gas-phase dissociative electron attachment e⁻ + Y(NH2)(NMe2)2 → Y(NH2)(NMe2) + NMe2⁻ by PBE0-D3(BJ)//ωB97X-D3(BJ) (remark: not checked against measurements) → thermochemical onset at 0 K 3.02 eV